Simulation summary

G₀W₀@r2SCAN, with spin-orbit coupling where it matters, averaged at 300 K, over all directions predicts that Ga2TeSe in P63mc (start: r²SCAN, carriers: holes) has a mean hole mass by G0W0 of 0.26 mₑ.

r2SCAN+U predicts that Ni₂SnO₄ in Fd3̄m has a formation energy of -1.5 eV/atom.